Computed values

breaking of the Nb-O bond in a cluster model of Nb2O5, NbO(OH)2-ONbO(OH)2, on reaction with OH⁻ in the aqueous phase, extra explicit H2O: 3, etchant: 1 mol/L, reaction type: hydrolysis by PBE0-D3(BJ)/SMD//B3LYP-D4 (remark: this method missed its lab check; in ωB97M-V/SMD it lies below a neighboring minimum, so is no barrier from that side; includes the metal's uptake of water; the metal may hold too few waters; forms with a further bridge, which can be much lower, were left out) → Gibbs energy of the transition state relative to the separated reactants (Nb-O breaks, 25 °C) -30.7 kJ/mol
Si–H bond oxidation by peracetic acid (PAA) in water for the Si(GeH3)(SiH3)2-H cluster model of SiGe, 3 extra explicit waters, c(etchant) = 1 mol/L, oxidation in one step by PBE0-D3(BJ)/SMD//B3LYP-D4 (remark: this method missed its lab check) → Gibbs energy of the transition state relative to the separated reactants (Si-O forms, H-O forms, Si-H breaks, O-O breaks and H transfer, 25 °C) 125.2 kJ/mol